Calculated properties

According to HSEsol, PdNb2 (space group #129) has a calculated E_gap of 0.00 eV.
At the HSE06+D3(BJ) level, Nb3SeO8 (space group #12) shows a calculated E_gap of 0.00 eV.
According to HSE06 hybrid DFT, Hg2PdRb2Cl8 (space group #12) has a calculated E_gap of 3.37 eV.
At the HSE06 hybrid DFT level, LuAsO4 (space group #125) shows a calculated E_gap of 5.21 eV.
According to SOGGA, Ti2N (space group #166) has a calculated E_gap of 0.00 eV.
According to PBEsol+D3(BJ), Al4Se3S3 (space group #8) (-1% uniaxial strain along [001]) has a calculated E_gap of 1.42 eV.
At the LAK level, SnPd (space group #194) shows a calculated E_gap of 0.00 eV. Measurements on SnPd (B31, Pnma) find a band gap of 0 eV (a metal, no gap).
According to HSE06 hybrid DFT, InGa4P3Sb2 (space group R3m) (-1.5% biaxial strain in the (0001) plane) has a calculated E_gap of 0.21 eV.